Computed values

GeAsSe in No. 52, fluorine replacing selenium | HSE (remark: this method missed its lab check) | highest stable charge state: 1 e | lowest charge state that is stable: -1 e
zirconium(IV) silicate in No. 141, iridium replacing zirconium | HSE (remark: a further charge may be stable) | highest stable charge state: 2 e | lowest charge state that is stable: -3 e
4H-carborundum, ruthenium replacing carbon, at the 2a Wyckoff position with 4 Si nearest neighbours, average distance 1.89 Å | r2SCAN with HSE06 band edges (remark: a charge may not be stable) | highest stable charge state: 3 e | lowest charge state that is stable: -2 e
β-trisilicon tetranitride, cadmium replacing silicon | r2SCAN with HSE06 band edges (remark: a further charge may be stable) | highest stable charge state: 0.00 e | lowest charge state that is stable: -2 e
cubic yttrium sesquioxide in No. 206, aluminum interstitial | DD-RSH-CAM (remark: a lower state may be missing; this method missed its lab check) | highest stable charge state: 3 e
HfZrO4 in P21, interstitial Si, an ordered alloy | r2SCAN with HSE06 band edges (remark: a lower state may be missing; a further charge may be stable) | highest stable charge state: 4 e
2H-MoS2 in P63/mmc, Ni on Mo's site | DD-RSH-CAM (remark: a charge may not be stable; this method missed its lab check) | highest stable charge state: 0.00 e | lowest charge state that is stable: -4 e
zinc blende aluminium arsenide, palladium replacing aluminum | DD-RSH-CAM | highest stable charge state: 1 e | lowest charge state that is stable: -2 e
ordered In₀.₁₂₅Al₀.₈₇₅N in No. 8, carbon interstitial, ordered alloy | r2SCAN with HSE06 band edges (remark: a lower state may be missing) | highest stable charge state: 4 e | lowest charge state that is stable: -2 e
hexagonal moly disilicide, iron interstitial | HSE (remark: a lower state may be missing; a further charge may be stable; this method missed its lab check) | highest stable charge state: 0.00 e | lowest charge state that is stable: -2 e
wurtzite gallium mononitride, vanadium replacing gallium | r2SCAN with HSE06 band edges (remark: a further charge may be stable; this method missed its lab check) | highest stable charge state: 2 e | lowest charge state that is stable: 0.00 e
1T-HfS2 in P-3m1, Sn on S's site | HSE (remark: a further charge may be stable) | highest stable charge state: 4 e
gallium(III) antimonide-I, hafnium replacing gallium | r2SCAN+rVV10 with HSE06 band edges (remark: this method missed its lab check) | highest stable charge state: 1 e
tungstia in No. 14, zinc interstitial | DD-RSH-CAM (remark: a lower state may be missing; a further charge may be stable; this method missed its lab check) | highest stable charge state: 2 e | lowest charge state that is stable: 0.00 e
h-boron nitride in No. 194, gadolinium replacing boron | DD-RSH-CAM (remark: a charge may not be stable) | highest stable charge state: 2 e
zinc blende gallium monoarsenide, carbon replacing arsenic | HSE (remark: not checked against measurements) | highest stable charge state: 0.00 e | lowest charge state that is stable: -1 e
rutile GeO2 in P42/mnm, Cl on O's site | r2SCAN with HSE06 band edges (remark: a further charge may be stable; this method missed its lab check) | highest stable charge state: 1 e | lowest charge state that is stable: 0.00 e
cubic cadmium monosulfide in No. 216, aluminum interstitial | r2SCAN with HSE06 band edges (remark: a lower state may be missing; a further charge may be stable) | highest stable charge state: 3 e
zinc blende aluminum monophosphide in No. 216, tin replacing phosphorus | HSE (remark: a charge may not be stable; not checked against measurements) | highest stable charge state: 2 e
2H-aluminium nitride, arsenic replacing nitrogen | r2SCAN with HSE06 band edges (remark: a further charge may be stable; a charge may not be stable) | highest stable charge state: 6 e
c-diindium trioxide, arsenic replacing oxygen | DD-RSH-CAM (remark: a further charge may be stable; this method missed its lab check) | highest stable charge state: 5 e | lowest charge state that is stable: 0.00 e
tausonite (strontium titanium trioxide), aluminum interstitial | r2SCAN with HSE06 band edges (remark: a further charge may be stable; a lower state may be missing) | highest stable charge state: 3 e | lowest charge state that is stable: 0.00 e
anatase TiO2 in I41/amd, La on Ti's site | HSE (remark: a further charge may be stable; not checked against measurements) | highest stable charge state: 3 e | lowest charge state that is stable: -1 e
hexagonal La2O3 in P-3m1, interstitial Mo | DD-RSH-CAM (remark: a lower state may be missing; a further charge may be stable; this method missed its lab check) | highest stable charge state: 6 e | lowest charge state that is stable: 0.00 e
alpha-diarsenic tritelluride, hydrogen interstitial | r2SCAN+rVV10 with HSE06 band edges (remark: a lower state may be missing; this method missed its lab check) | highest stable charge state: 1 e | lowest charge state that is stable: -1 e
2H-WS2 in P63/mmc, Si on S's site | r2SCAN+rVV10 with HSE06 band edges (remark: a further charge may be stable) | highest stable charge state: 0.00 e | lowest charge state that is stable: -2 e
trigonal tellurium, hydrogen interstitial | DD-RSH-CAM (remark: a charge may not be stable; a further charge may be stable; this method missed its lab check) | highest stable charge state: 1 e | lowest charge state that is stable: -1 e
polar orthorhombic zirconium(IV) oxide, carbon replacing zirconium | HSE (remark: the carriers may be the host's own; a charge may not be stable; a further charge may be stable) | highest stable charge state: 4 e
ZnInGaO4 in R3m, Au on Zn's site | DD-RSH-CAM (remark: a charge may not be stable; a further charge may be stable; this method missed its lab check) | highest stable charge state: 2 e
wurtzite zinc monoxide, hafnium replacing zinc | HSE (remark: a further charge may be stable) | highest stable charge state: 2 e | lowest charge state that is stable: 0.00 e
zinc blende indium monophosphide, carbon replacing phosphorus | HSE (remark: not checked against measurements) | highest stable charge state: 0.00 e | lowest charge state that is stable: -1 e
rutile SnO2 in P42/mnm, Li on Sn's site | HSE (remark: a further charge may be stable) | highest stable charge state: 0.00 e | lowest charge state that is stable: -3 e